Simulation summary

Si (Fd-3m), ordered alloy formed by replacing 1 out of every 16 Si atoms with N, neutral Si15N supercell, space group R3m, uniaxial tension along [111], all other stress components relaxed; RPBE (remark: not checked against measurements; the cell distorts with no load, and only one orientation of that was followed; earlier instabilities weren't tested); theoretical tensile strength, taken at the first true-stress peak: 14.7 GPa; engineering tensile strain at peak stress: 17.5 %; relative change in theoretical tensile strength σth vs. the pure host: -20.1 %
the reaction cyclo[C(CH3)(SiH)CHCHCHCH]* → cyclo[C(CH3)(Si)CHCHCHCH]* + H* on Sc/Si-terminated ScSi(010) (axes c < a < b); harmonic transition-state theory on RPBE//rev-vdW-DF2; lg(k_fwd/s⁻¹) at 200 °C: 9.2; lg(k_fwd/s⁻¹) at 300 °C: 10.0; lg(k_fwd/s⁻¹) at 400 °C: 10.5; log10 of the reverse rate coefficient in s⁻¹ per surface site at 300 °C, for unit coverages of the reacting species: 7.7
one Ta atom on defective free-standing monolayer 1H-MoS2 (a single V_S in the upper face) under 2% biaxial tension, saddle-point geometry for through-sheet diffusion; r2SCAN+rVV10; sheet distortion energy (E_dist): 6.14 eV
cubic RhAl (Pm-3m), tensile axis ∥ [111], all other σij = 0; DFT (PBEsol); true tensile stress at 1% strain: 2.89 GPa; true tensile stress at 2.5% strain: 6.68 GPa; true tensile stress at 5% strain: 11.6 GPa; true tensile stress at 7.5% strain: 15.3 GPa; true tensile stress at 10% strain: 18.1 GPa; true tensile stress at 12.5% strain: 20.0 GPa
monoclinic HfO2, O-site vacancy adjacent to a substitutional Y impurity at the Hf site, on O bonded to 3 Hf at 2.08 Å on average, magnetization 0 μB per cell at charge -1 and 1 μB per cell at charge -2; DD-r2SCAN (remark: the pair isn't bound at some charges); mass-weighted displacement ΔQ between charge states -1 and -2: 2.09 amu^½ Å; ΔR_max between charge states -1 and -2: 0.12 angstrom
OH-terminated 4H-SiC(0001), one OH per outermost Si atom, ordered monolayer of the aminosilane C10H17NSi (O-H* + R-SiMe2(NMe2) → O-SiMe2R* + HNMe2, R = phenyl); rev-vdW-DF2 (remark: this kind of calculation missed its lab check; on the hexagonally stacked one of this polytype's two terraces; at one density or more, the reference surface relaxed to a lower form); packing density with the lowest energy per molecule among 2.04, 2.44 and 3.05: 2.04 molecules/nm²
the gas-phase protolysis Ga(CH3O)2(CH3) + CH3OH → Ga(CH3O)3 + CH4; ωB97M-V//ωB97X-D3(BJ) (remark: this method missed its lab check on activation energies); enthalpy of activation at 298 K (singlet pathway, from separated reactants): 66.7 kJ mol⁻¹
In-Ga-Zn oxide (amorphous, 1:3:6 metal atomic ratio), Ga atom (bonded to 5 O; 3.44 Å from the defect) at an O vacancy holding one H (charge -1; as H on metal; the missing O was bonded to 1 In, 1 Ga and 2 Zn; nearest metals Zn at 1.9 Å, Zn at 2.0 Å, Ga at 2.0 Å, In at 2.2 Å and Zn at 2.8 Å); r2SCAN meta-GGA (remark: not checked against measurements; a learned potential made the glass; it may ionize in a larger cell; metals trap two of the electrons, and in HSE06 such forms are almost never as stable as charge +1; without the cell's charged background, about 0.2 eV higher per unit of positive charge; with the core hole its sign may differ); initial-state Ga 1s core-level binding energy shift relative to the Ga average in the defect-free film: -0.08 eV; initial-state contribution to the Ga 1s binding energy shift, referenced to the same atom with no defect present: 0.01 eV
zinc blende ZnSe, zinc–selenium divacancy, most favourable atomic arrangement for each defect charge; HSE06 hybrid DFT (remark: a charge isn't stable at this strain; not checked against measurements); (0/-2) charge transition level above the VBM at +1.5% hydrostatic volume change: 2.289 eV; charge transition level ε(0/-2) relative to the VBM at +2% biaxial strain in the (001) plane, most favorable defect orientation: 2.208 eV
beta-Ga2O3 (C2/m), Fe on Ga's site next to Mg on Ga's site, charge -1, spin 5/2, on the Ga site with 6 O at a mean 2.00 Å and the Ga site with 6 O at a mean 2.00 Å, about C1 symmetry, nucleus: Mg with 6 O at 2.00 to 2.14 Å, part of the defect, 3.01 Å from the atom with the most spin; DD-PBE0 on HSE06 geometries; CQ(²⁵Mg): 4.21 MHz; spin density integrated over the atom's Voronoi cell: 0.002 electrons
In-Ga-Zn oxide (amorphous, 10:1:1 metal atomic ratio), O atom (neighbours In at 2.03 Å (which has 5 O), In at 2.03 Å (6 O), In at 2.12 Å (5 O); 3.04 Å from the defect) at interstitial H (charge -1; as H on metal; nearest metals In at 1.7 Å, Zn at 2.2 Å, Ga at 3.0 Å, In at 3.1 Å and In at 3.5 Å); LAK on r2SCAN geometries (remark: such values missed their lab check; a learned potential made the glass; usually not the lowest form at this charge; includes a lasting rearrangement of the glass); ¹⁷O C_Q: 4.46 MHz; quadrupolar asymmetry parameter ηQ: 0.20
anatase TiO2 (I4_1/amd), substitutional Ni impurity at the Ti site, charge +1, spin 1/2, about Cs symmetry, nucleus: O with 1 Ni at 1.84 Å and 2 Ti at 1.95 to 1.97 Å, 3.65 Å from the atom with the most spin; DD-PBE0 on HSE06 geometries (remark: a lower, rearranged state exists); isotropic ¹⁷O hyperfine constant A_iso: 6.43 MHz; anisotropic ¹⁷O hyperfine coupling constant b (A∥ = a + 2b): 3.03 MHz; eQV_zz/h at the ¹⁷O nucleus: -6.99 MHz; spin density integrated over the atom's Voronoi cell: -0.015 electrons
dissociation of adsorbed Ta(CH3O)4(NH3) to adsorbed Ta(CH3O)3(NH3) and CH3O on N-terminated ε-TaN(10-11); harmonic transition-state theory on rev-vdW-DF2 (remark: this method missed its lab check on barriers; the barrier may be too low, as DFT didn't follow the whole path); lg(k_fwd/s⁻¹) at 200 °C: 9.6; lg(k_fwd/s⁻¹) at 300 °C: 10.2; lg(k_fwd/s⁻¹) at 400 °C: 10.7; log10 of the reverse rate coefficient in s⁻¹ per surface site at 300 °C, for unit coverages of the reacting species: 4.9
2H-WSe2 (P63/mmc), Cl on Se's site, net spin 0 μB at charge +1 and 1 μB at charge 0; DD-r2SCAN; ε(+/0) − Ev: 1.22 eV; Ec − ε(+/0): 0.23 eV
cubic Ir (Fm-3m), (320) slab, miscut from (110), without reconstruction; r2SCAN+rVV10 on rescaled PBEsol geometries (remark: not checked against measurements); γ_surf: 3.64 J/m²
α-cristobalite SiO2(101), θ(F) = 4.9 nm⁻², ligand transfer F* + CH3COOH → CH3COO* + HF, which hands CH3COO to a top Si atom (originally bonded to 3 O and 1 F), 1.63 nm² slab cell; transition-state theory on rev-vdW-DF2//r2SCAN+rVV10 (remark: r2SCAN+rVV10 missed its lab check on barriers); log10 of the reaction rate per free site (s⁻¹) from the gas at 1 Torr and 150 °C: -5.9; log10 of the reaction rate per free site (s⁻¹) from the gas at 1 Torr and 250 °C: -4.7; log10 of the reaction rate per free site (s⁻¹) from the gas at 1 Torr and 350 °C: -3.9; log10 of the rate constant (s⁻¹) from the adsorbed state at 150 °C: 1.3; log10 of the rate constant (s⁻¹) from the adsorbed state at 250 °C: 3.2; log10 of the rate constant (s⁻¹) from the adsorbed state at 350 °C: 4.5
Al(CH3)2* on Cl-precovered Al-terminated γ-TiAl(110) (8.8 Cl per nm²), slab cell with a surface area of 1.37 nm²; RPBE//rev-vdW-DF2 (remark: the same calculation in rev-vdW-DF2 missed its lab check on clean surfaces; the surface itself rearranges; the layer rearranges into a lower form than its reference; the search may have missed a lower arrangement of the layer; may include a further rebuilding of the surface; the layer is metastable); E_form (ref. Al(s), CH4(g), H2(g)): 1.31 eV
In-Ga-Zn oxide (amorphous, 2:1:3 metal atomic ratio), hydroxyl's O at interstitial H (charge +1); LAK with a full core hole on r2SCAN geometries (remark: such values missed their lab check; a learned potential made the glass; some sites include a lasting rearrangement of the glass); O K-edge onset for O bonded to 1 In + 1 Ga + 1 Zn (σ = 0.25 Mb, 1 eV broadening, calibrated to expt. ZnO peak, avg. of 5 sites): 533.53 eV; average O K-edge XAS onset for the 5 atoms with 1 In and 2 Zn nearest neighbors (σ_abs = 0.25 Mb, 1 eV broadening, calibrated against the measured peak of ZnO): 533.43 eV; O K-edge XAS onset energy averaged over the 5 sites coordinated by 3 Zn (at a cross section of 0.25 Mb, broadened by 1 eV, aligned to the experimental ZnO peak): 533.78 eV; O K-edge NEXAFS centroid position (528 to 548 eV, broadened by 1 eV, energy axis calibrated on the experimental ZnO peak, mean of 29 absorbing sites): 539.36 eV; center of gravity of the O K-edge absorption spectrum between 528 and 548 eV (broadened by 1 eV, calibrated against the measured peak of ZnO, lowest of 29 sites): 538.82 eV; highest O K-edge XAS centroid among 29 sites (528–548 eV window, 1 eV broadening, aligned to the experimental peak of ZnO): 539.86 eV
zinc blende InP, substitutional K impurity at the In site, defect charge -2, K in a relaxed off-site position, scattering by free carriers excluded; HSE06 (partly with r2SCAN force constants) + T-matrix and Boltzmann transport (remark: the same calculation in r2SCAN missed its lab check on dopants that give free carriers; the defect's scattering is probably a little low); 300 K lattice thermal conductivity at a defect density of 1E17 cm-3: 70.2 W m⁻¹ K⁻¹; phonon heat conductivity for 1 × 10¹⁸ defects per cubic centimetre at room temperature: 61.0 W m⁻¹ K⁻¹; lattice thermal conductivity (LTC) with 1 × 10^19 defects/cm^3 at room temperature: 38.4 W m⁻¹ K⁻¹; lattice thermal conductivity κL (300 K, 1e20 defects/cm³): 18.2 W m⁻¹ K⁻¹; lattice part of the thermal conductivity at room temperature with 1 × 10²¹ defects per cm³: 6.75 W m⁻¹ K⁻¹
monoclinic ZrO2 (P21/c), Sc on Zr's site next to Ta on Zr's site, charge 0; r2SCAN meta-GGA; Bader charge of one Zr atom 4.4 Å from the defect center: 2.66 e
cubic Y2O3, substitutional Sb impurity at the Y site, charge +1, spin 1/2, on the Y site with 6 O at a mean 2.28 Å, about C3 symmetry, nucleus: Y with 6 O at 2.23 to 2.40 Å, 3.52 Å from the atom with the most spin, mean of 3 alike; DD-PBE0 on HSE06 geometries (remark: this charge is never the stable one); spin density integrated over the atom's Voronoi cell: 0.005 electrons
Nb_Hf near the a-HfO2/a-SiO2 interface, site in the amorphous HfO2 film, 0.2 Å off interface 2, CN = 7 (O); r2SCAN meta-GGA (remark: one site in one model; not converged with the cell's size; the same calculation in HSE06 missed its lab check); thermodynamic charge-state transition energy (0/-1) measured from the valence band top of amorphous HfO2: 3.36 eV
In-Ga-O in the amorphous phase (In:Ga at. ratio 1:2), O atom (neighbours Ga at 1.85 Å (which has 4 O), In at 2.10 Å (5 O), In at 2.16 Å (5 O)), pristine, quenched model 5; r2SCAN ΔSCF (remark: not checked against measurements; a learned potential made the glass); oxygen 1s core-level binding energy minus its mean value in the film without defects: 0.24 eV
T-phase (P42/nmc) Hf0.5Zr0.5O2 (101) film with 6 layers of metal ions and vacuum on both sides, Miller indices for a 3.6 × 3.6 × 5.2 Å cell, alternating Hf and Zr planes, unpassivated, 1 Ca_Hf + 1 V_O per 45 Å² cell, dopants in the surface cation layer; r2SCAN+rVV10 (remark: this method missed its lab check; the doped film is only metastable; the doped film is only metastable with the dopants in the middle; includes a rearrangement of a face with the dopants in the middle); E_seg(Ca) vs. slab center, negative means segregation is favored: -1.468 eV per Ca